Calculated properties

We ran DFT-r2SCAN on ScNiZn3 [Pm-3m] and found that its B0 is 109 GPa.
We ran r2SCAN+rVV10 on γ-zinc chloride and found that its B0 is 21 GPa. As measured, ZnCl2 (distorted CdI2 type) has a bulk modulus of 45 GPa (high-pressure form).
When Ag2Au2Ga3 [C2/m] is calculated with DFT-r2SCAN, the B0 is 84 GPa.
When Ni9Al2Si [P4/mmm] is calculated with DFT-r2SCAN, the B0 is 213 GPa.
We ran DFT-r2SCAN on CaLu2O4 [Pnma] and found that its B0 is 127 GPa.
We ran DFT-r2SCAN on V6FeGe [Pm-3] and found that its B0 is 186 GPa.
We ran DFT-r2SCAN on BaCd2Ge2 [I4/mmm] and found that its B0 is 52 GPa.
We ran DFT-r2SCAN on TiMoAs [P-62m] and found that its B0 is 196 GPa.